formula & case & functional & remark & result \\
\hline
α-cristobalite SiO$_2$(101) surface with 4.9 single silanol groups per nm² & C atom (in a molecule with no bond to the surface; bonded to 2 H, C and As; one of 3 alike) of intact adsorbed AsEt3, surface coverage 0.61 nm⁻² & PBEsol ΔSCF on r²SCAN+rVV10 geometries & its lab check passed, but had no case like this & core-level C 1s binding energy (from the vacuum level of the adsorbate-free surface, calibrated to one measured line) 290.02 eV \\
amorphous HfO2 with 6.7 OH per nm² & surface O atom (bonded to 3 Hf, and to B of the adsorbate; 3.6 Å below the adsorbate-free surface's top heavy atom) beside intact adsorbed BH3, coverage 0.84 per nm² & HSE06 ΔSCF on r²SCAN+rVV10 geometries & its lab check passed, but had no case like this; one small patch, and a learned potential made the glass & core-level O 1s binding energy (from the vacuum level of the adsorbate-free surface, calibrated to one measured line) 535.83 eV; core-level O 1s binding-energy shift (relative to the substrate's own line) 1.48 eV \\